We ran hybrid DFT (HSE06) on the Zn$_{Sn}$-Sb$_{Sn}$ complex in tetragonal rutile tin dioxide (charge +1, spin 1, about C1 symmetry, nucleus: Sn with 6 O at 2.02 to 2.17 Å, 4.92 Å from the atom with the most spin) (remark: the isotropic part lacks core polarization) and found that its Fermi contact term of the ¹¹⁹Sn hyperfine interaction is 76.2 MHz and its axial component b of the tin-119 hyperfine tensor (A∥ = A$_{iso}$ + 2b) is 3.17 MHz.